Calculated properties

Crystal  Symmetry  Case  Theory  Remark  Result
orthorhombic ordered CdTe0.75Se0.25  Pmm2  F_Se  r²SCAN+rVV10 with HSE06 band edges  -  (+/-) thermodynamic transition level above the valence band edge 1.08 eV; (+/-) thermodynamic transition level below the conduction band edge 0.31 eV
stannite Cu2HgGeS4  I-42m  N_S  r²SCAN with HSE06 band edges  -  (0/-) thermodynamic transition level above the valence band edge 0.06 eV; (0/-) thermodynamic transition level below the conduction band edge 1.02 eV
monoclinic K2Ag4S3  C2/m  Ba_K, site 4i at 0.17 0 0.34  HSE06  -  (+/0) thermodynamic transition level above the valence band edge 0.86 eV; (+/0) thermodynamic transition level below the conduction band edge 0.02 eV
monoclinic Sr2Zr3O8  C2/m  La_Sr  r²SCAN with HSE06 band edges  further charges may be stable  (+/0) thermodynamic transition level above the valence band edge 4.87 eV; (+/0) thermodynamic transition level below the conduction band edge 0.64 eV
orthorhombic LaZn3As3  Pnma  H_i  HSE06  -  (+/0) thermodynamic transition level above the valence band edge 0.44 eV; (+/0) thermodynamic transition level below the conduction band edge 0.00 eV
tetragonal GeS2  P42/nmc  Sb_Ge  HSE06  -  (+/0) thermodynamic transition level above the valence band edge 1.27 eV; (+/0) thermodynamic transition level below the conduction band edge 0.99 eV; (0/-) thermodynamic transition level above the valence band edge 1.42 eV; (0/-) thermodynamic transition level below the conduction band edge 0.85 eV
perovskite YGaO3  Pnma  Zr_Y  r²SCAN with HSE06 band edges  further charges may be stable  (+/0) thermodynamic transition level above the valence band edge 5.04 eV; (+/0) thermodynamic transition level below the conduction band edge 0.78 eV
La3CuGeSe7  P63  Zr on La's site  r²SCAN+rVV10 with HSE06 band edges  -  (+/0) thermodynamic transition level above the valence band edge 1.63 eV; (+/0) thermodynamic transition level below the conduction band edge 0.52 eV
triclinic Lu5GaS9  P-1  F_S, site 2i at 0.09 0.98 0.81  HSE06  -  (+/0) thermodynamic transition level above the valence band edge 2.71 eV; (+/0) thermodynamic transition level below the conduction band edge 0.05 eV
β-Ga2O3  -  nearest-neighbor Zn_Ga–Li_i pair  r²SCAN  -  (2+/+) thermodynamic transition level above the valence band edge -0.32 eV; (+/0) thermodynamic transition level above the valence band edge -0.07 eV
RhSF  P3m1  P on S's site  DD-RSH-CAM  -  (+/0) thermodynamic transition level above the valence band edge 0.18 eV; (+/0) thermodynamic transition level below the conduction band edge 2.20 eV; (0/-) thermodynamic transition level above the valence band edge 1.35 eV; (0/-) thermodynamic transition level below the conduction band edge 1.03 eV
ZB InP  -  nearest-neighbor O_P–Sn_In pair  HSE06  -  (2+/0) thermodynamic transition level above the valence band edge 0.49 eV; (2+/0) thermodynamic transition level below the conduction band edge 0.86 eV
epsilon-Ag2V4O11  -  Mo_V, site 4i at 0.15 0 0.15  DD-RSH-CAM  -  (+/0) thermodynamic transition level above the valence band edge 1.81 eV; (+/0) thermodynamic transition level below the conduction band edge 1.01 eV
monoclinic CuBeGaSe3  Cm  H_i  HSE06  -  (+/-) thermodynamic transition level above the valence band edge 0.70 eV; (+/-) thermodynamic transition level below the conduction band edge 1.09 eV
orthorhombic BaCl2·H2O  Pnma  V_O  DD-RSH-CAM  further charges may be stable  (2+/0) thermodynamic transition level above the valence band edge 3.22 eV; (2+/0) thermodynamic transition level below the conduction band edge 5.41 eV
orthorhombic Ca2Sn  -  Sb_Sn  r²SCAN with HSE06 band edges  further charges may be stable  (+/0) thermodynamic transition level above the valence band edge 0.39 eV; (+/0) thermodynamic transition level below the conduction band edge 0.01 eV